According to DFT-LDA, BeCuAgSnTe4 in #82 (remark: doubtful: it includes the strain energy of another functional's geometry) has a mixing energy relative to BeCu2SnTe4 and BeAg2SnTe4 in the I-4 structure of -6.734 meV atom⁻¹.